Compound  Space group  Case  Theory  Remark  Result
zirconium tungstate  #31  W_Zr (q = 0) defect, 44-atom simulation cell  PBEsol+SOC  doubtful: the moment doesn't fit the electron count, so bands are partly filled on this k-mesh  total spin moment ms of the cell 1.8 Bohr magnetons; highest spin moment of any atom 1.060 Bohr magnetons; magnitude of the largest atomic orbital magnetic moment 0.447 Bohr magnetons
ordered In0.4Al0.6P0.4As0.6  #8  Va_P (q = 0) defect (next to 2 Al and 2 In), 30-atom simulation cell  DFT-LDA  doubtful  total spin moment ms of the cell 0.000 Bohr magnetons; highest spin moment of any atom 0.000 Bohr magnetons